First-principles data

Ag2Co2In3Sb3 in #156, at 2 gigapascals
functional: HSE12s
volume per atom: 21 Å^3/atom

Sc2Ag2Cu2InSn in P-4m2
functional: r²SCAN
DOS within ~0.2 eV of EF: 0.224 states/eV per atom
G_Hill: 34.19 GPa
E_Hill: 92.27 GPa
elastic stiffness c11: 169.2 GPa
elastic stiffness c12: 43.18 GPa
elastic stiffness c13: 92.16 GPa

As3LiO8 in #12
functional: MACE-MPA-0 (machine-learned potential)
formation energy per atom: -1.4 eV per atom

Hf4Se in #221
functional: r²SCAN
calculated density: 11.22 g cm⁻³
nearest-neighbor distance averaged over all atoms: 2.651 Å
unit-cell parameter a: 4.896 Å
average nearest-neighbor distance at the 6-coordinate Se site: 2.448 Å

C18H4Cl4As4S4 in #2, at 1 gigapascals
functional: LDA
theoretical band gap Eg: 0.7 eV

Ge2HfN8Si3 in #6
functional: MACE-MPA-0 (machine-learned potential)
remark: without LO-TO splitting
ω_max(Γ): 933 cm^-1

AuBi3CoCu in #164, at 6 gigapascals
functional: r²SCAN
DOS within ~0.4 eV of EF: 0.549 states/eV per atom

Zr3O in R-3c, +3% biaxial strain in the (11-20) plane
functional: GGA-PBEsol
DOS within ~0.2 eV of EF: 0.509 states/eV per atom
strain energy: 17.56 meV per atom
average in-plane stress (tensile positive): 4.732 GPa